DFT results

We ran B2GP-PLYP-D3(BJ)//ωB97X-D3(BJ) on the reaction InH3(g) + e⁻ → InH2⁺(g) + H(g) + 2e⁻ (remark: not checked against measurements) and found that its thermodynamic threshold (T = 0 K) is 9.60 eV.
When the reaction Al(EtCp)I2* → Al(EtCp)I* + I* on Al/Co-terminated CoAl(110) is calculated with harmonic transition-state theory on optB88-vdW//rev-vdW-DF2 (remark: the same calculation in rev-vdW-DF2 missed its lab check on barriers; a bond is so stretched that an adsorbate may be little more than its pieces; the barrier may be far too high, as the path may not begin at the reactant's lowest pose), the log10 k_fwd (s⁻¹) at 200 °C is 5.7, the log10 k_fwd (s⁻¹) at 300 °C is 6.8 and the log10 k_fwd (s⁻¹) at 400 °C is 7.7.
We ran HSE06 on r2SCAN geometries on an H atom (neighbours Ga at 1.69 Å (which has 3 O), In at 1.98 Å (4 O); nearest O at 2.69 and 2.77 Å) at an O vacancy holding one H (charge +1; as H on metal; the missing O was bonded to 2 In, 1 Ga and 1 Zn; nearest metals Ga at 1.7 Å, In at 2.1 Å, In at 2.6 Å, Zn at 2.6 Å and Ga at 3.7 Å) in amorphous In-Ga-Zn oxide (In:Ga:Zn = 1:3:2) (remark: such values missed their lab check, which had only other elements; a learned potential made the glass) and found that its nuclear quadrupole coupling constant C_Q of ²H is 0.063 MHz and its quadrupolar asymmetry is 0.35.
We ran transition-state theory on optB88-vdW//r2SCAN+rVV10 on the reaction BuSH → SBu* + H* (by S-H scission, opening one of the surface's Si-O bonds; BuSH = butanethiol) on methylated a-SiO2 (SiOCH model) with 2.8 Si-CH3 and 1.4 OH per nm² (lateral cell area 1.45 nm², under 10 Pa of gas) (remark: r2SCAN+rVV10 missed its lab check on sticking probabilities; one patch of a glass that a learned potential made; the product can fall back, so it assumes a further step that takes 1 s; the slab may have a lower form) and found that its log10 of the net rate per site in s⁻¹ at 150 °C, ignoring competing reactions is -10.2, its log10 of the net rate per site in s⁻¹ at 250 °C, ignoring competing reactions is -10.9, its log10 of the net rate per site in s⁻¹ at 350 °C, ignoring competing reactions is -11.4 and its log10 of the net rate per site in s⁻¹ at 450 °C, ignoring competing reactions is -11.7.
We ran optB88-vdW//rev-vdW-DF2 on the reaction Mo(CO)* → Mo* + CO* on Si-terminated hexagonal MoSi2(10-11) (remark: the same calculation in rev-vdW-DF2 missed its lab check; an earlier saddle may be higher) and found that its E_TS − E_IS, with the adsorbed reactant as initial state is 1.29 eV.
We ran HSE06 hybrid DFT on a C vacancy near the interface of SiO2 on 4H-SiC(11-20) (0.8 Å into the 4H-SiC from interface 2, at a site bonded to 1 O + 3 Si) (remark: one site in one model; a metastable level; a charge may be bound only by the small cell; an unsure charge correction; this method missed its lab check; includes rebonding) and found that its offset ΔQ of the potential energy minima in the configuration coordinate diagram, -2/-3 is 8.5 amu^½ Å.
When the transition state of the gas-phase abstraction SiH3N(CH3)2 + NH2 → SiH2N(CH3)2 + NH3 (doublet path) is calculated with ωB97X-D3(BJ), the imaginary frequency ν‡ (absolute value) is 786 cm^-1, the Σq_Hirshfeld (atoms of reactant 1) is 0.08 e and the net spin population (α − β) on the first reactant moiety is 0.32.
We ran transition-state theory on HSE06-D3(BJ)//r2SCAN+rVV10 on the reaction MoCl5 → MoCl4* + Cl* at a full inhibitor layer of ethanol (bound by EtOH + OH* → C2H5O* + H2O; 5.9 per nm²) on a-HfO2 (6.7 OH/nm²) (lateral cell area 1.19 nm², under 10 Pa of gas) (remark: not checked against measurements; from a constrained structure, not a true saddle; its electronic state is in doubt; one patch of a glass that a learned potential made; with estimated vibrations) and found that its log10 of the rate constant from the adsorbed state in s⁻¹ at 400 °C is 3.3.
When the reaction Ru(EtCp)2 → C14H17Ru* + H* (by C-H scission, on the surface's metal atoms; Ru(EtCp)2 = bis(ethylcyclopentadienyl)ruthenium) at a full inhibitor layer of bis(dimethylamino)dimethylsilane (bound by SiMe2(NMe2)2 → SiC4H12N* + C2H6N*; 1.1 per nm²), less one molecule per cell, on bare TiN(100) (1.78 nm² cell, gas at 10 Pa) is calculated with transition-state theory on optB88-vdW//r2SCAN+rVV10 (remark: not checked against measurements; assumes that the H is carried off; from a constrained structure, not a true saddle; with estimated vibrations), the log10 of the net rate per site in s⁻¹ at 150 °C, ignoring competing reactions is -1.4, the log10 of the net rate per site in s⁻¹ at 250 °C, ignoring competing reactions is -1.3 and the log10 of the net rate per site in s⁻¹ at 350 °C, ignoring competing reactions is -1.2.
When an O atom (bonded to 2 In and 2 Zn; 3.37 Å from the defect) at an O vacancy (charge +2; the missing O was bonded to 2 In and 1 Zn; nearest metals In at 2.0 Å, In at 2.1 Å, Zn at 2.8 Å, Zn at 3.3 Å and Zn at 3.5 Å) in amorphous indium-zinc oxide (1:1 In:Zn) is calculated with r2SCAN meta-GGA (remark: not checked against measurements; a learned potential made the glass; without the cell's charged background, about 0.2 eV higher per unit of positive charge; with the core hole its sign may differ), the O 1s XPS binding energy shift (initial-state approximation) referenced to the mean of all O sites in the defect-free film is -0.25 eV and the initial-state O 1s core-level binding energy shift relative to the same atom in the defect-free structure is -0.10 eV.
When wurtzite AlN alloyed with Gd at 33.3% of the cation sites ((0001) film, biaxial strain ε = +2%, one Al32Gd16N48 quasirandom cell, no domain walls) is calculated with r2SCAN+rVV10 (remark: this method missed its lab check), the out-of-plane d33,f of a substrate-clamped film is 9.70 pm/V.
When an In atom (with a share of the trapped electrons; neighbours O at 2.15, 2.22, 2.32 and 2.33 Å; nearest metal In at 2.92 Å; 2.92 Å from the defect) at interstitial H (charge -1; as a hydroxyl; nearest metals In at 2.5 Å, In at 2.7 Å, Zn at 2.7 Å, In at 2.7 Å and In at 2.9 Å) in amorphous InGaZnO4 with a low mass density of 5.53 g cm⁻³ is calculated with r2SCAN meta-GGA (remark: not checked against measurements; a learned potential made the glass; metals trap two of the electrons, and in HSE06 such forms are almost never as stable as charge +1; includes a lasting rearrangement of the glass; without the cell's charged background, about 0.2 eV higher per unit of positive charge; with the core hole its sign may differ), the In 1s XPS binding energy shift (initial-state approximation) referenced to the mean of all In sites in the defect-free film is 0.32 eV and the initial-state In 1s core-level binding energy shift relative to the same atom in the defect-free structure is -0.03 eV.
When ZrCp(NMe2)3 adsorbed on hydroxylated wurtzite ZnO(10-10), with 3.0 terminal OH, 3.0 bridging OH and 3.0 H2O per nm² (coverage 0.75 per nm², intact) is calculated with r2SCAN+rVV10 (remark: not checked against measurements; at best metastable, as a reacted form is lower in r2SCAN+rVV10), the adsorption energy, defined as E(adsorbate/surface) − E(surface) − E(free adsorbate) is -1.13 eV.
When a surface Cu atom (bonded to 12 Cu; 3.4 Å below the surface's top heavy atom; one of 16 alike) of Cu(100), with half a layer of Cl in fourfold hollows (c(2×2)) is calculated with PBEsol ΔSCF on r2SCAN+rVV10 geometries, the binding energy E_b of the copper 2p3/2 level with respect to the Fermi energy after calibration to one experimental line is 932.74 eV and the Cu 2p3/2 binding energy shift relative to the substrate peak is -0.07 eV.
We ran RPBE on elemental silicon in Fd-3m ((110) biaxial tension, equal in-plane strains, zero out-of-plane normal stress) and found that its mean in-plane Cauchy stress at a biaxial strain of 0.8% is 1.55 GPa, its mean in-plane Cauchy stress at a biaxial strain of 2% is 3.74 GPa, its mean in-plane Cauchy stress at a biaxial strain of 4% is 7.02 GPa, its mean in-plane Cauchy stress at a biaxial strain of 6% is 9.78 GPa, its mean in-plane Cauchy stress at a biaxial strain of 8% is 12.0 GPa and its mean in-plane Cauchy stress at a biaxial strain of 10% is 13.7 GPa.
We ran B3LYP-D4/C-PCM with 12 explicit outer waters on [Ni(C2H6NO)(H2O)4]+ in aqueous media (octahedral, triplet, ligand bound by 1 alcohol O and 1 amine N; ligand, in any protonation state: ethanolamine) (remark: a structure keeps a stray imaginary mode) and found that its mean bond length from Ni to the ligand's alcohol O is 2.062 Å, its Ni–N(ligand amine) distance (mean) is 2.082 angstrom, its mean Ni–O(H2O) bond length is 2.139 angstrom, its total number of HBs donated to the outer solvating waters is 9 and its number of HOH···solute hydrogen bonds from the outer waters is 5.
When the reactant-side complex (SiCl3(CH2CH2CH3) + Si(NH2)3 → SiCl2(CH2CH2CH3) + SiCl(NH2)3, gas phase) (doublet; second reactant: a molecular model of a K centre, which is a threefold Si with an unpaired electron; surface modeled: silicon nitride) is calculated with ωB97M-V//ωB97X-D3(BJ) (remark: not checked against measurements), the H_rel (298 K, separated reactants as zero) is -20.0 kJ mol⁻¹.
When thermal ALD of CoSi2 on Si-terminated CoSi2(111) from Co(iPr-amd)2, then SiH4, then H2 (doses: 10 Pa for 2 s then 100 Pa for 10 s then 100 Pa for 10 s, with 5 s purges, iPr-amd: N,N'-diisopropylacetamidinate) is calculated with a mean-field microkinetic model on r2SCAN+rVV10//rev-vdW-DF2 (worse than guessing on published processes) (remark: this model missed its lab check; growth from the precursor alone may be false; the precursor already loosens a ligand as it lands; the model has no sink for the precursor's carbon, so any that stays limits growth; the precursor may be bound too weakly, as this method favours another spin; saturation is unsure, as dense layers rebuild the surface; self-limited growth, with solid SiC favoured), the net Co atom uptake per ALD cycle at 300 °C is 0.91 atoms/nm² and the net Si atom uptake per ALD cycle at 300 °C is 1.8 atoms/nm².
We ran a mean-field microkinetic model on RPBE//rev-vdW-DF2 (worse than guessing on published processes) on three-step thermal ALD of Ru on the Ru(0001) surface with sequential Ru(CH2CHCHCH2)(CO)3, O3 and H2 exposures (doses: 10 Pa for 2 s then 100 Pa for 10 s then 100 Pa for 10 s, with 5 s purges) (remark: this model missed its lab check; the precursor already loosens a ligand as it lands; the model has no sink for the precursor's carbon, so any that stays limits growth) and found that its bottom of the ALD process temperature window, scan of 50–400 °C is 175 °C.
When the gas-phase reaction HfI4 + B(OH)(OSiH3)2 → Hf(OB(OSiH3)2)I3 + HI (second reactant: a molecular model of boron's hydroxyl; surface modeled: silica) is calculated with r2SCAN-D4//ωB97X-D3(BJ) (remark: not checked against measurements; another of the model's groups binds in the highest saddle, which may lie too low), the activation enthalpy at 298 K relative to the separated reactants on the singlet surface is 6.6 kJ mol⁻¹.
When In(Zr) in m-zirconium(IV) oxide (overall spin moment 2 μB when the defect charge is +1, 1 μB when it is 0) is calculated with HISS (remark: the same atoms are lower as another defect; such values missed their lab check), the emission linewidth at 0 K for electron capture by the +1 charge state is 0.56 eV.
We ran DFT (PBEsol) on vanadium (V, which isn't a vacancy) on Ni's site in NiSi2 in Fm-3m (remark: not checked against measurements) and found that its triply degenerate eigenvalue of the elastic dipole tensor (> 0 for dilatation of the crystal) is 2.4 eV.
When dissociative ionization of gaseous Sb(CF3)Cl2 by electron impact to give SbCl2 + CF3⁺ + 2 e⁻ is calculated with CCSD(T)//ωB97X-D3(BJ) (remark: not checked against measurements), the thermodynamic threshold (T = 0 K) is 11.33 eV.
We ran harmonic transition-state theory on rev-vdW-DF2 on Ta(NH3)Cl5(ads) → TaCl5(ads) + NH3(ads) on ε-TaN(10-11) (N termination) (remark: this method missed its lab check on barriers; the barrier may be far too high, as the path may not begin at the reactant's lowest pose; only an estimate, as no saddle converged) and found that its log10 k_fwd (s⁻¹) at 200 °C is 7.6, its log10 k_fwd (s⁻¹) at 300 °C is 8.5, its log10 k_fwd (s⁻¹) at 400 °C is 9.1 and its lg(k_rev/s⁻¹) at 300 °C, site-normalised, unit coverages is -0.1.
We ran scalar-relativistic CCSD(T) on a pair of neutral Ga and Pt atoms in vacuum (ΔE = E_pair − ΣE_atom, lowest electronic state identified) (remark: not checked against measurements; lacks spin-orbit coupling, which matters here) and found that its pair interaction energy at an interatomic distance of 1 Å is 186.2 eV, its pair interaction energy at an interatomic distance of 1.1 Å is 117.0 eV, its pair interaction energy at an interatomic distance of 1.2 Å is 72.42 eV, its pair interaction energy at an interatomic distance of 1.3 Å is 44.11 eV, its pair interaction energy at an interatomic distance of 1.4 Å is 26.08 eV and its pair interaction energy at an interatomic distance of 1.5 Å is 14.56 eV.
When GaN (space group P6_3mc) doped with 6.1×10²⁰ cm⁻³ of Sn replacing 1.39% of the Ga atoms (periodic dopants in the neutral charge state, lattice vectors of the r2SCAN-relaxed undoped host, spin-orbit effects omitted) is calculated with TASK on r2SCAN geometries (remark: not checked against measurements), the free electrons per dopant is 1.
We ran LAK ΔSCF on r2SCAN geometries on a Ti atom (bonded to 3 O at 1.83 to 1.98 Å and 2 N at 2.05 to 2.08 Å; 0.8 Å outside the electrode's outer plane) in a stack of TiN(001)/m-HfO2(010)/TiN(001) (+7.5 O/nm²) (remark: atoms' shifts narrowly missed their lab check; one small model of the interface) and found that its binding energy of the titanium 2p3/2 core level from the Fermi energy, calibrated using one experimental line is 456.33 eV and its ΔE_B(Ti 2p) relative to the mean line inside the electrode is 1.31 eV.
When one Mg atom on defect-free freestanding single-layer 1H-TaS2 is calculated with RPBE on rev-vdW-DF2 geometries (remark: not checked against measurements), the through-sheet diffusion barrier from where the atom lands is 3.98 eV.
We ran transition-state theory on rev-vdW-DF2//r2SCAN+rVV10 (no better than guessing on published processes) on the initial uptake of bis(ethylcyclopentadienyl)ruthenium after the inhibitor butylphosphonic acid (100 Pa; a full layer wherever it stays) on bare Ru(0001) compared with AlN(0001) (0.75 ML NH2 and 0.25 ML NH3 on the top-layer Al sites) (10 Pa precursor partial pressure) (remark: this method missed its lab check on sticking probabilities; first steps on ideal surfaces, not a film's selectivity; this approach missed its lab check on selectivity; uptake on AlN may be too low; uptake on Ru(0001) may be too low) and found that its log10 of the relative uptake rate on Ru(0001) versus AlN at 150 °C is -49.5 and its log10 of the relative uptake rate on Ru(0001) versus AlN at 250 °C is -40.3.
We ran RPBE//rev-vdW-DF2 on the reaction between the adsorbates Al(CH3CH(CH2)CH3) and H that leaves one Al adatom and surface-bound CH3CH(CH3)CH3 on Al3Sc(111) terminated by aluminum and scandium (remark: this method puts whole depositions too far uphill) and found that its ΔE_r (each adsorbed species calculated separately) is 0.04 eV.
We ran PBE0-D3(BJ)//ωB97X-D3(BJ) on the gas-phase dissociation Hf(OMe)4(PH3) → Hf(OMe)4 + PH3 (remark: not checked against measurements) and found that its bond strength (BDE, 0 K) is 0.11 eV.
When the Si(Y)-H(i) associate in bixbyite yttrium sesquioxide (minimum-energy configuration at every charge state) is calculated with HSE06 hybrid DFT (remark: not checked against measurements), the defect relaxation volume for q = 0 is 1.5 Å3, the rate of change of formation energy with (001) in-plane biaxial tensile strain at charge 0 is -15 meV/%, the lowest slope of formation energy vs. tensile strain among defect orientations, uniaxial stress along [110], charge 0 is -33 meV/% and the rate of change of the formation energy with uniaxial-stress tensile strain along [110], q = 0, highest value over orientations is 22 meV/%.